- V$_2$Ti$_2$GaS$_8$ (Imm2): r²SCAN mean Bader basin volume (Ga) 12.9 Å³, mean Bader basin volume (Ti) 9.0 Å³, mean Bader basin volume (V) 9.7 Å³, mean Bader basin volume (S) 24.3 Å³
- La2NiPd3Ga4 (P-4m2): r²SCAN electrons per atom (filled shells, Pd 4d) 9.2, band centre from the Fermi level (filled shells, Pd 4d) -3.56 eV, electrons per atom (filled shells, Ga 4s) 1.2, band centre from the Fermi level (filled shells, Ga 4s) -6.59 eV, electrons per atom (filled shells, Ga 4p) 2.1, band centre from the Fermi level (filled shells, Ga 4p) -2.66 eV
- Sc2CoPd (Fm-3m): r²SCAN interband ε2 (3 eV) 8.1, interband ε2 (5 eV) 9.5
- V5Rh6Ge (Immm): r²SCAN bulk modulus 226 GPa